{"formula": "TiTaGeSi₃(100)", "sg": "C2, No. 5", "case": "4.2 Å thin film", "xc": "AM05", "remark": "doubtful: it includes the strain energy of another functional's geometry", "surface energy [J m⁻²]": 1.8}
{"formula": "MgNiF₄", "sg": "Cmmm, No. 65", "xc": "HSE06", "magnetization M [μ_B/atom]": 0.3}
{"formula": "GeSiO4", "sg": "P21", "case": "(001) surface, 14.3 Å film", "xc": "PBE+D3", "remark": "doubtful: it includes the strain energy of another functional's geometry", "surface energy [J m⁻²]": 1.5}
{"formula": "HfZrTiN₃(010)", "sg": "Imm2, No. 44", "case": "6.7 Å thin film", "xc": "r2SCAN", "DOS within ~0.2 eV of E_F [states/eV per atom]": 0.336}
{"formula": "Ni5AgIn6", "sg": "Pmmm", "xc": "MACE-MPA-0 (machine-learned potential)", "B_0 [GPa]": 86}
{"formula": "tiemannite (HgSe)", "case": "(110) surface plane, 8.9 Å thin film", "xc": "PBE", "surface energy [J m⁻²]": 0.1}
{"formula": "beta-Sn(001)", "case": "8.7 Å thin film", "xc": "r2SCAN", "remark": "doubtful", "DOS within ~0.2 eV of E_F [states/eV per atom]": 0.449}
{"formula": "GaAl2Sb3", "sg": "P3m1", "case": "(11-20) surface, 4.4 Å film", "xc": "PBE0@PBE", "EA [eV]": 3.2}